rev-vdW-DF2 predicts that RuCl adsorbed on Al/Ru-terminated RuAl(110) has an adsorbate net charge from Bader charge analysis of -0.82 e, a ΔWF on adsorption, 1.01 nm² per adsorbate of 0.61 eV and a highest harmonic vibrational frequency of the adsorbate of 389 1/cm.

r2SCAN+rVV10 predicts that ZnEt2 adsorbed on AlN(0001), with OH on three in four of the top Al atoms and H2O on the rest (coverage 1.00 per nm², intact) (remark: the slab has an unscreened polarization field; the surface is metastable, as it has a lower form) has a Q_Bader(adsorbate), net of 0.05 e and an E_vac(after adsorption) − E_vac(before adsorption) of 0.46 eV.

rev-vdW-DF2 predicts that CH3CH2OH on Ru(0001) precovered with C5HF6O2 (hfac) at 1.3 per nm² (1.59 nm² cell, hfac: hexafluoroacetylacetonate) has an adsorbate net charge from Bader charge analysis of 0.11 e, a ΔΦ_ads of -0.33 eV and a highest harmonic vibrational frequency of the adsorbate of 3080 1/cm.

r2SCAN+rVV10 predicts that ZrCl4 on a (2×2)-O overlayer at fcc hollows on Pt(111), θ_O = 1/4 ML (coverage 0.94 per nm², intact) (remark: a bond of the surface opens) has a Q_Bader(adsorbate), net of 0.28 e and a change in work function on adsorption (ΔΦ) of 0.25 eV.